Simulation summary

Formula; Symmetry; System; Theory; Result
SrMnSbF; P4/nmm; F 1s core level; HSE; binding energy from the valence band top 683.91 eV
CaSn2O3; Pnma; O 1s core level, reference: IrO2, in space group 136; r²SCAN; "binding energy from the valence band top 528.91 eV; binding energy shift -1.09 eV; initial state part of the shift -2.29 eV; screening part of the shift 1.20 eV"
wurtz-stannite AgCd2GaS4; -; Ag 3d5/2; HSE; binding energy from the valence band top 364.52 eV
ordered Ga0.25Al0.75N; Pm; N 1s, reference: TiN, in space group 225; r²SCAN; "binding energy from the valence band top 394.99 eV; binding energy shift -2.18 eV; initial state part of the shift -3.60 eV; screening part of the shift 1.42 eV"
In8As7P; F-43m; P 2p core level, reference: CoP, in space group 62; r²SCAN; "binding energy from the valence band top 127.85 eV; binding energy shift -1.65 eV; initial state part of the shift -1.83 eV; screening part of the shift 0.18 eV"
Ba2YNbO6; Fm-3m; Ba 3d5/2 core level; HSE; binding energy from the valence band top 773.57 eV
Ca6SnO8; Fm-3m; Sn 3d, reference: white tin, in space group 141; r²SCAN; "binding energy from the valence band top 483.84 eV; binding energy shift -1.06 eV; initial state part of the shift -2.96 eV; screening part of the shift 1.90 eV"
ordered ZnTe0.125Se0.875; F-43m; Te 3d, reference: NiTe2, in space group 164; r²SCAN; "binding energy from the valence band top 571.89 eV; binding energy shift -0.73 eV; initial state part of the shift -1.90 eV; screening part of the shift 1.17 eV"
CuPt-ordered Ga0.5Al0.5As; R3m; Al 2p3/2; HSE; binding energy from the valence band top 72.83 eV
BiInO3; Pna2_1; In 3d, reference: indium, in space group 139; r²SCAN; "binding energy from the valence band top 442.87 eV; binding energy shift -1.03 eV; initial state part of the shift -2.53 eV; screening part of the shift 1.50 eV"
AgSbO3; Fd-3m; Ag 3d, reference: silver, in space group 225; r²SCAN; "binding energy from the valence band top 366.66 eV; binding energy shift -1.64 eV; initial state part of the shift -3.39 eV; screening part of the shift 1.74 eV"
K2NiF4-type Ba2SnO4; -; Ba 3d5/2; HSE; binding energy from the valence band top 773.17 eV